Computed values

Formula & Space group & Method & Remark & Result \\
\hline
Cu$_2$ZrSeI$_4$ & I4 & HSE06 & - & calculated energy band gap 1.36 eV \\
Rb$_3$Au$_7$ & Cmmm & r2SCAN, for the best-conducting or the mean polarisation & - & E$_{pl}$ of the lowest plasmon mode (best-conducting or average polarization) 1.61 eV \\
CoMg$_{2}$MoO$_{6}$ & R3 & r2SCAN+U & - & average volume per atom 10.5 Å3/atom \\
EuTh$_2$B$_6$C$_3$ & R$\bar{3}$m & r2SCAN & the magnetic order is undecided & net magnetization 0.00 μB/atom \\